Calculated properties

1. Pd3GeSe in Pmc21: r2SCAN meta-GGA average Bader volume of Pd 17.4 Å^3, average Bader volume of Ge 15.3 Å^3, average Bader volume of Se 23.6 Å^3
2. MgRu6As4 in P-6m2, hexagonal: r2SCAN meta-GGA average Bader volume of Mg 6.2 Å^3, average Bader volume of Ru 16.0 Å^3, average Bader volume of As 15.6 Å^3